First-principles data

| Crystal | Case | Method | Remark | Core-level Co 2p3/2 binding-energy shift (relative to the substrate's own line) [eV] |
|---|---|---|---|---|
| adsorbate-free (111) surface of CoSi2 with Si/Co/Si as its top three atomic layers | surface Co atom (bonded to 7 Si, and to N of the adsorbate; 1.3 Å below the adsorbate-free surface's top heavy atom) beside intact adsorbed NO, areal coverage of 0.91 per square nanometer | RPBE ΔSCF on r²SCAN+rVV10 geometries | its lab check passed, but had no case like this | 0.04 |
| adsorbate-free Co (0001) facet | surface Co atom (bonded to 9 Co, and to Cl of the adsorbate; 0.1 Å above the adsorbate-free surface's top heavy atom; one of 3 alike) beside reacted SiMe3Cl (split into C2H6Si (on Co), CH3 (on Co) and Cl (on Co)), areal coverage of 1.19 per square nanometer | PBEsol ΔSCF on r²SCAN+rVV10 geometries | its lab check passed, but had no case like this; other products may be lower; about the mean of a spin-split line | -0.19 |